HSE06 on r2SCAN geometries gives an O atom (neighbours In at 2.17 Å (which has 5 O), In at 2.22 Å (6 O), In at 2.27 Å (6 O), In at 2.28 Å (6 O); 4.55 Å from the defect) at an O vacancy holding one H (charge 0; as H on metal; the missing O was bonded to 1 In, 1 Ga and 1 Zn; nearest metals Zn at 2.0 Å, Ga at 2.2 Å, In at 2.2 Å, Ga at 3.0 Å and Zn at 3.5 Å) in amorphous indium gallium zinc oxide with an atomic ratio of In:Ga:Zn = 2:1:1 (remark: not checked against measurements; a learned potential made the glass; the structure isn't a minimum in HSE06; it may ionize in a larger cell; this form is never the stable one in HSE06) an oxygen-17 isotropic hyperfine coupling (HFC) of -29.6 MHz, a ¹⁷O hyperfine tensor eigenvalue closest to zero of -23.5 MHz, a principal ¹⁷O hyperfine coupling constant of intermediate magnitude of -23.7 MHz and a principal ¹⁷O HFCC (largest in magnitude) of -41.7 MHz.
rev-vdW-DF2//r2SCAN+rVV10 gives Mo(C6H6)2 adsorbed on a full inhibitor layer of (dimethylamino)trimethylsilane (bound by SiMe3(NMe2) → SiC5H14N* + ½ H2; 2.0 per nm²) on bare W(110) (1.48 nm² cell) (remark: not checked against measurements; a structure isn't fully relaxed; it binds more strongly between the inhibitors; the adsorbed precursor has a lower state, perhaps behind a barrier) a non-dissociative adsorption energy (negative if bound) of -0.45 eV.
transition-state theory on optB88-vdW//r2SCAN+rVV10 gives Mo(CO)6 adsorbed on a full inhibitor layer of butylphosphonic acid (bound by BuPO3H2 + OH* → PC4H10O3* + H2O; 3.4 per nm²) on amorphous SiO2 with 4.1 OH per nm² (1.45 nm² cell, gas at 10 Pa) (remark: not checked against measurements; one patch of a glass that a learned potential made; the slab has a lower form; with estimated vibrations) a log₁₀ of the equilibrium fractional surface coverage of the undissociated molecule at 250 °C, reactions excluded of -4.6.
HSE06 gives Mg on Al's site in wurtzite AlN (space group P63mc) (charge 0, spin 1/2, about C3v symmetry, nucleus: Al with 4 N at 1.87 to 1.91 Å, 1.91 Å from the atom with the most spin, mean of 3 alike) (remark: the isotropic part lacks core polarization) a smallest-magnitude principal value of the ²⁷Al hyperfine tensor of -23.7 MHz, an intermediate-magnitude principal value of the ²⁷Al hyperfine tensor of -26.4 MHz and a largest-magnitude principal value of the ²⁷Al hyperfine tensor of -27.4 MHz.
HSE06 + transition-state theory with r2SCAN prefactors predicts that H interstitial in amorphous In-Ga-O (In:Ga = 1:5) (mean over samples) (remark: a learned potential made the glass; the activation energy is too high, to judge by measurements) has a log10 of the defect diffusion coefficient in cm²/s for charge state +1 at 100 °C of -19.8, a log10 of the defect diffusion coefficient in cm²/s for charge state +1 at 200 °C of -15.8, a log10 of the defect diffusion coefficient in cm²/s for charge state +1 at 300 °C of -13.3 and a log10 of the defect diffusion coefficient in cm²/s for charge state +1 at 400 °C of -11.5.
CCSD(T)//ωB97X-D3(BJ) gives the gas-phase DEA pathway of CF2CFCF2 with C2F3⁻ as the ionic fragment and CF2 as the neutral fragment (parent molecule: pentafluoroallyl radical) (remark: not checked against measurements) an Eth (thermochemical, 0 K) of 0.77 eV.
ωB97M-V/SMD//B3LYP-D4 with no outer waters gives ligand exchange between [Sb(OH)4]⁻ and H3PO4 yielding [Sb(HPO4)(OH)2(H2O)]⁻ and H2O in aqueous solution (ligand, in any protonation state: phosphate) (remark: not checked against measurements, and ωB97M-V/SMD's mean absolute error on binding constants is 8.1 log units) a decadic logarithm of Keq at 25 °C of 14.6 and a standard molar Gibbs energy of reaction at 25 °C of -83.5 kJ/mol.
a collision-limit estimate on ωB97M-V//PBE0-D3(BJ) gives the gas-phase reaction CuCl(NH3) → CuCl + NH3 (remark: not checked against measurements) a log10(k∞,max/s⁻¹) at 200 °C of -1.2, a log10(k∞,max/s⁻¹) at 300 °C of 2.0 and a log10(k∞,max/s⁻¹) at 400 °C of 4.2.